Calculated properties

With RPBE//rev-vdW-DF2, we obtain for HCOOH* → COOH* + H* on Ru(0001) already carrying 2.9 × 10¹⁴ CH2CHCH2/cm² (surface cell area 1.02 nm²) a reaction barrier measured from the adsorbed reactant of 0.86 eV, an E_a,rev (from separately adsorbed products) of 1.10 eV and a transition-state destabilization relative to the clean surface, both energies referenced to the gas (positive = less stable) of 0.55 eV.
With RPBE//rev-vdW-DF2, we obtain for the reaction COOH* → COH* + O* on Ir(100) a reaction barrier measured from the adsorbed reactant of 1.00 eV.
With RPBE//rev-vdW-DF2, we obtain for the reaction Mo(PhEt)2* → Mo(cyclo[C(CHCH3)CHCHCHCHCH])(PhEt)* + H* on Mo(321) precovered with 7.8 O per nm² (1.67 nm² cell, PhEt: ethylbenzene) (remark: a pose with a barely broken bond is lower; an adsorbate's ring lies on the surface, and has nearly left its metal; an adsorbed state may be short-lived; the reactant is unbound in this method, so this means little) a reaction barrier measured from the adsorbed reactant of 0.81 eV.